- tetragonal Be8CrGe3P16Si4 (I-4, tetragonal): r2SCAN meta-GGA (remark: the magnetic order is undecided) net magnetic moment μ 0.06 μB/atom
- Li2CdGeO4 (Pmn21): r2SCAN meta-GGA calculated density 4.70 g/cm3, ΔE vs. competing phases -23 meV/atom, cohesive energy 4.37 eV/atom
- orthorhombic Bi2OSr3 (Cmcm, orthorhombic): r2SCAN+rVV10 elongation of the crystal's equilibrium form 1.02, flatness of the minimum-surface-energy crystal shape 1.181, Wulff area fraction of the main facet family 21 %, mean surface energy of the equilibrium morphology 0.67 J m⁻², nanoparticle formation energy (size 5 nm) -1.503 eV/atom, sphericity Ψ of the equilibrium particle shape 0.95
- cubic CdGd3O (Pm-3m, cubic): r2SCAN meta-GGA maximum magnetic moment on an individual atom 7.06 μB, magnetization 0.00 T, magnitude of the spin polarization at the Fermi level 0.00 %, energy of the lowest non-ferromagnetic order relative to the ferromagnetic state -13 meV per magnetic atom